DFT results

r2SCAN+rVV10 gives bis(ethylcyclopentadienyl)ruthenium adsorbed on a full inhibitor layer of methanesulfonic acid (bound by MeSO3H → CH3SO3* + ½ H2; 5.6 per nm²) on bare TiN(100) (1.78 nm² cell) a shortest distance from the molecule's H to an inhibitor's O of 2.30 Å, a height of the precursor's Ru above the undisturbed layer's top heavy atom of 3.9 Å and a net Bader charge of the adsorbed molecule of 0.02 e.
rev-vdW-DF2//r2SCAN+rVV10 predicts that the reaction O-H* + MoO2Cl2 → O-MoO2Cl* + HCl at a full inhibitor layer of (dimethylamino)trimethylsilane (bound by SiMe3(NMe2) + H* → SiC3H9* + C2H7N; 3.1 per nm²) on hydroxylated monoclinic HfO2(-111), with 2.3 terminal OH and 2.3 bridging OH per nm² (1.31 nm² cell) (remark: not checked against measurements; from a constrained structure, not a true saddle; the products lie above the transition state) has a transition-state energy (relative to the separated reactants) of 1.19 eV and a shift of the transition-state energy by the inhibitor (inhibited less uninhibited surface, each at its best site) of 2.73 eV.
transition-state theory on HSE06-D3(BJ)//r2SCAN+rVV10 predicts that the reaction O-H* + Ru(EtCp)2 → O-Ru(EtCp)* + EtCpH (Ru(EtCp)2 = bis(ethylcyclopentadienyl)ruthenium) at a full inhibitor layer of benzoic acid (bound by PhCOOH + OH* → C7H5O2* + H2O; 3.4 per nm²) on amorphous SiO2 film surface with an areal OH density of 4.1/nm² (1.45 nm² cell, gas at 10 Pa) (remark: not checked against measurements; from a constrained structure, not a true saddle; one patch of a glass that a learned potential made; the slab has a lower form; with estimated vibrations) has a log10 of the rate constant of the reaction from the adsorbed state in s⁻¹ (250 °C) of -60.6.
optB88-vdW//r2SCAN+rVV10 gives the reaction Hf(NMe2)4 → C8H23HfN4* + H* (by C-H scission; Hf(NMe2)4 = tetrakis(dimethylamido)hafnium) at a full inhibitor layer of butyltrihydroxysilane (bound by Si(nBu)(OH)3 → SiC4H11O3* + ½ H2; 5.4 per nm²) on clean Cu(111) (1.48 nm² cell) (remark: not checked against measurements; a surface atom is drawn up, over an unknown barrier; from a constrained structure, not a true saddle; the reference layer relaxed to a lower form) a transition-state energy (relative to the separated reactants) of 2.13 eV and an activation barrier (from the adsorbed state) of 2.85 eV.
rev-vdW-DF2//r2SCAN+rVV10 predicts that the reaction Mo(C6H6)2 → C12H11Mo* + H* (by C-H scission) at a full inhibitor layer of butanethiol (bound by BuSH → C4H9S* + ½ H2; 6.1 per nm²), less one molecule per cell, on clean W(110) (1.48 nm² cell) (remark: not checked against measurements; a structure isn't fully relaxed; the inhibitors move aside, over an unknown barrier; the reference layer relaxed to a lower form) has a reaction energy (from the separated reactants to the adsorbed products) of 1.05 eV.
r2SCAN+rVV10 predicts that the reaction Hf(NMe2)4 → C8H23HfN4* + H* (by C-H scission, on the surface's metal atoms; Hf(NMe2)4 = tetrakis(dimethylamido)hafnium) at a full inhibitor layer of aniline (bound by aniline → C6H6N* + ½ H2; 4.0 per nm²) on Ru(0001) surface covered by a quarter monolayer of oxygen on hcp sites in a (2×2) pattern (1.76 nm² cell) has a reacting C-H distance at the transition state of 1.68 Å, a reacting H-Ru distance at the transition state of 2.55 Å and a reacting C-Ru distance at the transition state of 3.83 Å.